Calculated properties

We ran HSE06 on r²SCAN geometries on an O atom (bonded to 1 In, 2 Ga and 1 Zn; 3.58 Å from the defect) at an O vacancy (charge 0; the missing O was bonded to 1 In, 2 Ga and 1 Zn; nearest metals Ga at 1.5 Å, Zn at 1.7 Å, Ga at 2.4 Å, In at 2.5 Å and In at 3.5 Å) in melt-quenched amorphous InGaZnO4 (quench rate 270 K/ps) (remark: such values missed their lab check; a learned potential made the glass) and found that its quadrupole coupling C_Q of ¹⁷O is -2.41 MHz.
We ran PBE0-D3(BJ)//ωB97X-D3(BJ) on the reactant complex of the gas-phase reaction Si(CH3)3(NHSi(CH3)3) + Si(OH)3(Si(OH)3) → Si(CH3)3(Si(OH)3) + Si(CH3)3(NHSi(OH)3) (singlet; second reactant: a molecular model of an oxygen vacancy, which is an Si-Si bond; surface modeled: silica) (remark: not checked against measurements) and found that its enthalpy at 298 K relative to the separated reactants is -51.4 kJ/mol.
We ran LAK ΔSCF on r²SCAN geometries on a Ga atom (neighbours O at 1.87, 1.89, 1.92, 2.05 and 2.18 Å; nearest metal Zn at 3.08 Å; 2.62 Å from the defect) at interstitial H (charge +1; as a hydroxyl; nearest metals Ga at 2.4 Å, Zn at 2.4 Å, Ga at 2.6 Å, Ga at 3.1 Å and Ga at 3.2 Å) in amorphous Ga-Zn oxide (Ga:Zn = 5:1) (remark: not checked against measurements; a learned potential made the glass; without the cell's charged background, about 0.2 eV higher per unit of positive charge) and found that its core-level Ga 2p binding-energy shift (relative to its element's mean in the defect-free film) is 0.52 eV.
When Pd_Te in free-standing monolayer 2H-MoTe2 is calculated with HSE06 hybrid DFT (remark: a hybrid suits the metal reservoir poorly; a lower bound, as the guest's own compounds aren't counted; not checked against measurements), the formation energy when neutral (Mo-rich, with Pd from fcc Pd) is 1.43 eV and the formation energy when neutral (Te-rich, with Pd from fcc Pd) is 1.93 eV.